DFT results

## orthorhombic Ga4 Se3 Te1 (space group Pmn2₁, #31), S on the Te site, 1 in 4
rVV10 results
computed largest eigenvalue gap in the neighborhood of the Fermi level: 0.324 eV
computed ε(lowest unoccupied) − ε(highest occupied): 0.324 eV

## In3Al3PSb5 (space group P3m1), neutral In-on-Al antisite (site 3 of 3), 36-atom cell
HSE results
computed largest eigenvalue gap in the neighborhood of the Fermi level: 0.274 eV
computed ε(lowest unoccupied) − ε(highest occupied): 0.274 eV

## rhombohedral C2 Li1 Lu1 O6 (space group R-3, #148)
HSE results
computed largest eigenvalue gap in the neighborhood of the Fermi level: 6.572 eV
computed ε(lowest unoccupied) − ε(highest occupied): 6.572 eV

## Zn7S4Se3 (space group Cm), neutral Se vacancy (site 3 of 3), 28-atom cell
GGA-PBEsol results
computed largest eigenvalue gap in the neighborhood of the Fermi level: 1.579 eV
computed ε(lowest unoccupied) − ε(highest occupied): 1.579 eV

## monoclinic Al3 As3 Ga5 P5 (space group Pm, #6), neutral As on the Al site (site 2 of 3), 32-atom cell
HSE results
computed largest eigenvalue gap in the neighborhood of the Fermi level: 0.666 eV
computed ε(lowest unoccupied) − ε(highest occupied): 0.000 eV

## monoclinic Al2 In3 P1 Sb4 (space group Cm, #8)
r2SCANh results
computed largest eigenvalue gap in the neighborhood of the Fermi level: 1.063 eV
computed ε(lowest unoccupied) − ε(highest occupied): 1.063 eV

## tetragonal As2 Hf1 Mn1 O8 (space group I-4m2, #119)
r2SCAN+rVV10 results
remark: not the ground state
computed largest eigenvalue gap in the neighborhood of the Fermi level: 1.841 eV
computed ε(lowest unoccupied) − ε(highest occupied): 1.841 eV

## cubic H6 Li1 Na2 Rh1 (space group Fm-3m, #225)
HSE results
computed largest eigenvalue gap in the neighborhood of the Fermi level: 4.226 eV
computed ε(lowest unoccupied) − ε(highest occupied): 4.226 eV

## orthorhombic Cd3 S3 Se2 Zn2 (space group Imm2, #44)
r²SCAN results
computed largest eigenvalue gap in the neighborhood of the Fermi level: 1.428 eV
computed ε(lowest unoccupied) − ε(highest occupied): 1.428 eV

## MoO3 (space group Pnna), neutral Li interstitial, 32-atom cell
optB88-vdW results
computed largest eigenvalue gap in the neighborhood of the Fermi level: 1.903 eV
computed ε(lowest unoccupied) − ε(highest occupied): 0.000 eV
observed: undoped MoO3 (Pnma): band gap 2.9 eV (crystalline)

## rhombohedral Be1 Se4 Zn3 (space group R3m, #160)
HSE results
computed largest eigenvalue gap in the neighborhood of the Fermi level: 2.857 eV
computed ε(lowest unoccupied) − ε(highest occupied): 2.857 eV

## cubic Cd3 Se4 Zn1 (space group P-43m, #215), neutral Cd on the Zn site, 32-atom cell
r²SCAN results
computed largest eigenvalue gap in the neighborhood of the Fermi level: 1.166 eV
computed ε(lowest unoccupied) − ε(highest occupied): 1.166 eV